crystal, system, method, "closest phosphorus–tellurium distance, charge state +3 [Å]", "closest phosphorus–cadmium distance, charge state +1 [Å]", "closest phosphorus–tellurium distance, charge state 0 [Å]", "closest phosphorus–cadmium distance, charge state -1 [Å]"
cubic cadmium telluride, P_i, hybrid DFT (HSE06), 2.55, 2.47, 2.45, 2.46